InGaZnO<sub>4</sub> (space group R3m) with 1% F substitution on the O sublattice (4.9×10²⁰ cm⁻³), Ga and Zn in different layers, q = 0 dopant with periodic images, nearest neighbors 1 Ga and 3 Zn, r2SCAN lattice of the undoped host, site point group 3m, no SOC by LAK on r²SCAN geometries (remark: not checked against measurements; another form is close in energy, and other methods may prefer it) → rms electron–impurity matrix element times supercell volume at momentum transfer 0.50 Å⁻¹, 0.80 eV from the band edge 56 eV Å³
O<sub>2</sub> on Ir(211) in the presence of preadsorbed Cp (1.6 × 10¹⁴ cm⁻²), surface cell area 1.82 nm² by r²SCAN+rVV10//rev-vdW-DF2 (remark: the same calculation in rev-vdW-DF2 missed its lab check on clean surfaces) → adsorption energy E<sub>ads</sub> (negative = bound) -2.56 eV
Ga vacancy with added 3 H near the interface of SiO2 on the polar faces of GaN, 3.3 Å inside GaN from interface 1, SiO<sub>2</sub>/GaN on the (0001) Ga face by HISS (remark: one site in one model; a broken-symmetry spin state; not checked against measurements) → passivation energy gain relative to 3 free H atoms (positive = bound), for charge +1 both with and without the added atoms 13.92 eV
F-dosed single-layer MoS<sub>2</sub>, 1.4 F per nm², recoil ejection of SF2 from the surface, recoil: 2.554 eV to whole SF<sub>2</sub>, direction: outward normal, S-Mo bonds to surface: 3, depth of group's S below highest atom: 1.35 Å, cell: 1.40 nm², temperature: 0 K, one trajectory by r²SCAN molecular dynamics (remark: may be off, as the trajectory didn't conserve energy well) → peak restoring force F<sub>max</sub> on SF<sub>2</sub> 3.99 eV/Å, outward normal displacement Δz of SF<sub>2</sub> at the force maximum 0.610 angstrom, outgoing polar angle θ<sub>out</sub> of SF<sub>2</sub> at the point of escape 5 degrees, lateral kinetic energy of SF<sub>2</sub> as it clears the surface 0.00 eV, kinetic part of the SF<sub>2</sub> rovibrational energy at escape 0.10 eV, lattice kinetic energy as the departing SF<sub>2</sub> clears the slab 0.38 eV
pristine GaN(10-10), surface Ga atom (bonded to 3 N, and to Cl of the adsorbate; level with the adsorbate-free surface's top heavy atom; one of 2 alike) beside intact adsorbed HfCl4, adsorption density 1.01 nm⁻² by HSE06 ΔSCF on r²SCAN+rVV10 geometries (remark: its lab check passed, but had no case like this) → Ga 2p3/2 chemical shift referenced to the substrate's own Ga 2p3/2 line 0.46 eV
non-crystalline Ga-Zn oxide of metal composition Ga:Zn = 1:1, O atom (bonded to 1 Ga and 2 Zn; 3.13 Å from the defect) at interstitial H (charge +1; as a hydroxyl; nearest metals Zn at 2.3 Å, Zn at 2.4 Å, Zn at 2.4 Å, Zn at 2.6 Å and Ga at 3.6 Å) by r2SCAN (remark: such values missed their lab check; a learned potential made the glass) → ¹⁷O quadrupolar coupling constant C_Q 4.99 MHz, electric-field-gradient (EFG) asymmetry η 0.84
aluminum nitride (space group #186), Ge_Al at a perfect a-type screw dislocation in the basal plane, Burgers vector 1/3⟨11-20⟩, line along ⟨11-20⟩, core structure: shuffle set, in the middle of a six-membered ring, one defect per 12.4 Å of line by r2SCAN (remark: this method missed its lab check in Si) → defect–dislocation binding energy for q = +1, positive for attraction 0.13 eV, defect–dislocation binding energy for q = 0, positive for attraction 1.56 eV, defect–dislocation binding energy for q = -1, positive for attraction 2.18 eV
cubic scandium oxide (space group #206), pair made of an aluminum-on-scandium substitution and hydrogen at an interstitial site, charge +1, C1 symmetry, atom: the defect's H, with 1 O and 1 Sc as neighbours by r2SCAN → valence angle ∠(O–H–Sc) 80 degrees, d(H···O) to the closest acceptor that O–H points towards 1.75 angstrom, R(O···O) to the nearest acceptor faced by the O–H group 2.61 angstrom, O-H···O angle to the nearest acceptor that the O-H bond points toward 144 degrees